{"formula": "Ti3Ir2PdGaAl2", "sg": "Amm2, orthorhombic", "xc": "r2SCAN", "volume [Å3/atom]": 15.2}
{"formula": "Tl2RuW3O12", "sg": "C2/m", "xc": "r2SCAN", "volume [Å3/atom]": 15.0}
{"formula": "Na3Co(AsO4)(BO3)", "sg": "P2_1/m, monoclinic", "xc": "r2SCAN+U", "volume [Å3/atom]": 11.5}
{"formula": "IrZnSn", "sg": "P4/nmm, tetragonal", "xc": "r2SCAN", "volume [Å3/atom]": 17.9}
{"formula": "BaCeCrN4", "sg": "P2_1/m, monoclinic", "xc": "r2SCAN", "volume [Å3/atom]": 16.5}
{"formula": "InZrS2", "sg": "R3m, rhombohedral", "xc": "r2SCAN", "volume [Å3/atom]": 23.5}
{"formula": "Na2CaHfO4", "sg": "P2/m", "xc": "r2SCAN", "volume [Å3/atom]": 12.8}
{"formula": "KMnAs", "sg": "P4/nmm, tetragonal", "xc": "r2SCAN+rVV10", "volume [Å3/atom]": 24.2}
{"formula": "Y2PtZn5", "sg": "Cmcm", "xc": "r2SCAN", "volume [Å3/atom]": 18.4}
{"formula": "PtAgBi6", "sg": "R-3, rhombohedral", "xc": "r2SCAN+rVV10", "volume [Å3/atom]": 28.3}
{"formula": "La2CuPtO6", "sg": "P21/m", "xc": "r2SCAN+U", "volume [Å3/atom]": 12.6}
{"formula": "CsLi3I4", "sg": "Pm, monoclinic", "xc": "r2SCAN+rVV10", "volume [Å3/atom]": 35.9}